Calculated properties

reaction chd* → cyclo[CH2CHCHCHCHCH]* + H* on Rh(111) precovered with 6.0 Cl per nm², 1.01 nm² cell, chd: 1,3-cyclohexadiene; r2SCAN+rVV10//rev-vdW-DF2 (remark: the same calculation in rev-vdW-DF2 missed its lab check on clean surfaces' barriers; the layer rearranges into a higher form than its reference, and a lower one may exist; the slab's lower magnetic state isn't used); intrinsic activation energy of the surface step, from the adsorbed reactant: 0.16 eV
Li/B co-doped rocksalt ZnO with 8.33% Li and 8.33% B on the cation sites, zero stress, one Zn40Li4B4O48 special quasirandom structure (SQS); r2SCAN+rVV10; effective CN of O: 4.3; mean bond distance of O to its bonded neighbours: 1.914 Å
uncovered (111) face of palladium, surface Pd atom (bonded to 9 Pd, and to 2 Si of the adsorbate; 0.1 Å above the adsorbate-free surface's top heavy atom) beside reacted Si2H6 (split into 2 × SiH (on Pd) and 4 × H (on Pd)), coverage 0.95 × 10¹⁴ cm⁻²; r2SCAN on r2SCAN+rVV10 geometries (remark: other products may be lower); Bader atomic charge q(Pd) in the electronic ground state: -0.57 e; final-state partial charge on Pd from Bader analysis, including the charge of the core hole: -0.25 e
zero-bias MIM junction of FE Hf0.5Zr0.5O2(001) (Pca2_1) with W(110) on both sides, monodomain film of 8 cation planes, chemically ordered, abrupt contacts, mismatch taken up by straining the bcc W, cubic fluorite as the zero of P, top interface decorated with 1/2 extra N per cation in the topmost plane; PBEsol on r2SCAN+rVV10 geometries (remark: not checked against measurements; such voltages were far off in lab checks, mostly with the wrong sign); built-in potential at zero displacement field (top minus bottom electron barrier): 0.04 V
V_O near the interface of Al2O3 with cation-terminated In0.5Ga0.5As(001), 1.0 Å into the amorphous Al2O3 from interface 1, the upper cation-terminated (001) face of In0.5Ga0.5As against Al2O3, total charge 0, reaction: the O vacancy + H2 → 2 H on its cations; r2SCAN + transition-state theory with a kT/h prefactor (remark: one path at one site in one model; not checked against measurements); lg(kf/s⁻¹), ZPE-corrected, at 125 °C: 9.6; lg(kf/s⁻¹), ZPE-corrected, at 400 °C: 11.2; log10(k_reverse [s⁻¹]) at 125 °C, incl. ZPE: -7.7; log10(k_reverse [s⁻¹]) at 400 °C, incl. ZPE: 1.0
quartz (silicon(IV) oxide) (P3_221), (Mg_{Si}–Zr_{Si}) defect complex, charge -2, atom: O with 1 Zr at 1.84 Å and 1 Mg at 1.92 Å, 1.8 Å from the defect; PBEsol ΔSCF on r2SCAN geometries (remark: such values missed their lab check); ΔBE(O 1s) vs. defect-free bulk: -4.74 eV
diffusion of the interstitial B along the Σ5 (210)[001] symmetric tilt grain boundary in CsCl-type RuAl; RPBE (remark: not checked against measurements); energy change on moving the defect from bulk RuAl to the boundary (negative if energetically favourable): -1.14 eV
clean Ni(111) single-crystal surface, ordered monolayer of the thiol C6H6S (R-SH → RS* + ½ H2, R = phenyl), packing density 3.85 molecules/nm², 2 per supercell; rev-vdW-DF2 (remark: not checked against measurements); substrate work function before coating: 5.37 eV
Nb diffusion along the (11-21)[1-100] symmetric tilt grain boundary in hcp Ru; r2SCAN meta-GGA (remark: this method missed its lab check); segregation energy referenced to the solute's lowest-energy site in bulk Ru (negative values favor segregation): -0.36 eV
reactant complex of the gas-phase abstraction Rh(C2H4)2(acac) + Br → Rh(CH3C(O)CHC(CH2)O)(C2H4)2 + HBr, doublet; acac: acetylacetonate; PBE0-D3(BJ)//ωB97X-D3(BJ) (remark: not checked against measurements); H − H(separated reactants) at 298 K: -138.0 kJ/mol
V_O defect in the interface region of Si4O5N2 on Si(001), 4.7 Å into the a-Si4O5N2 from interface 1; TASK (remark: one site in one model; one charge is only metastable; the defect moves or rebonds away from this site; its rebonding leaves an atom further out short of a bond; the same calculation in HSE06 missed its lab check); ε(+2/+1) − E_VBM, Si: -0.78 eV
a 6-atom Mg cluster on bare β-Mo2N(001), unreacted with the surface; r2SCAN+rVV10 (remark: this method missed its lab check; a larger cell may hold a lower, longer shape; the slab's magnetism may be an artefact); E(heaped or upright) − E(flat-lying): 1.15 eV
gaseous V(SH)4, name: tetrakis(sulfanyl)vanadium; binary-encounter-Bethe (BEB) theory on G0W0 levels//ωB97X-D3(BJ) (remark: not checked against measurements); σ_max (total electron-impact ionization): 20.8 Å²; electron energy E_max at peak ionization cross section: 64 eV
otherwise H-covered Si(001)-2×1, band of the wag of BH2 bonded to Ge and Si (mixed with the bend of SiH bonded to B and two Si; one mode per cell) at the reacting site after the step BH3(g) → BH2* + H* (at the two atoms of one dimer (bare Si and bare Ge)), 2.4 nm² cell; DFT (PBEsol) (remark: not checked against measurements; other bonds also changed, which the equation doesn't show; the product may have lower forms; rough, from few k-points); sum of the two in-plane components of the infrared intensity per cell: 40 km/mol
gas-phase dissociation ScCl3(py)⁺ → ScCl3⁺ + pyridine, py: pyridine; ωB97M-V//ωB97X-D3(BJ) (remark: not checked against measurements); dissociation energy at 0 K: 2.90 eV
θ-aluminium oxide (C2/m), (N_{O}–V_{Al}) defect complex, charge +1, spin 1/2, on the Al site with 4 O at a mean 1.77 Å and the O site with 3 Al at a mean 1.83 Å, about C1 symmetry, nucleus: Al with 6 O at 1.83 to 2.00 Å, 2.7 Å from the atom with the most spin; PBEsol on HSE06 geometries; e²qQ/h of ²⁷Al: 3.53 MHz; N↑ − N↓ in the atom's Voronoi cell: 0.017 electrons